Na3In(PO4)2 (C2/m, monoclinic)
functional: r2SCAN shifted to the HSE06 gap
principal index of refraction at λ = 589 nm with vibration direction 32° from c: 1.62
refractive index at 589 nm for light polarized along b: 1.62
refractive index at 589 nm in a direction 32° from the a axis: 1.64

K2MgBeAs2 (Ibam, orthorhombic)
functional: r2SCAN shifted to the HSE06 gap
index of refraction along a at a wavelength of 589 nm: 3.08
refractive index at 589 nm for light polarized along b: 2.85
RI at 589 nm (along c): 3.08

lanthanum oxysulfate (La2O2(SO4)) (C2/c, monoclinic)
functional: r2SCAN shifted to the HSE06 gap
refractive index along a* (λ = 589 nm): 1.84
RI at 589 nm (along c): 1.87
refractive index at 589 nm for light polarized along b: 1.87

Li2CaPaSe4 (I-4m2, tetragonal)
functional: r2SCAN shifted to the HSE06 gap
no(589 nm): 2.45
RI at 589 nm (along c): 2.50

AcRhPuO6 (P312, trigonal)
functional: r2SCAN shifted to the HSE06 gap
no(589 nm): 2.68
RI at 589 nm (along c): 2.34

SrMgPaN3 (P21/m, monoclinic)
functional: r2SCAN shifted to the HSE06 gap
refractive index at 589 nm in a direction 36° from the a axis: 2.36
principal index of refraction at λ = 589 nm with vibration direction 48° from c: 2.48
refractive index at 589 nm for light polarized along b: 2.60

MgS2O6·6H2O (P-1)
functional: r2SCAN+rVV10 shifted to the HSE06 gap
principal index of refraction at λ = 589 nm with vibration direction 42° from c: 1.49
refractive index at 589 nm for light polarized at 39° to b: 1.50
refractive index at 589 nm for light polarized at 51° to b: 1.52

LaTi(PO4)2 (C2, monoclinic)
functional: r2SCAN+U shifted to the HSE06 gap
refractive index at 589 nm for light polarized along b: 1.75
principal index of refraction at λ = 589 nm with vibration direction 42° from c: 1.76
refractive index at 589 nm in a direction 46° from the a axis: 1.82